Simulation summary

amorphous InGaZnO4 with a low mass density of 5.53 g cm⁻³, O atom (bonded to 3 In and 1 Zn; 2.51 Å from the defect) at interstitial H (charge -1; as H on metal; nearest metals In at 1.8 Å, In at 2.0 Å, In at 3.3 Å, Zn at 3.4 Å and Ga at 3.4 Å)
functional: r²SCAN
remark: not checked against measurements; a learned potential made the glass; usually not the lowest form at this charge; without the cell's charged background, about 0.2 eV higher per unit of positive charge; with the core hole its sign may differ
O 1s binding energy shift without final-state effects, relative to the O average in the defect-free film: -0.05 eV
O 1s binding energy shift without final-state effects, relative to the same atom in the absence of the defect: -0.10 eV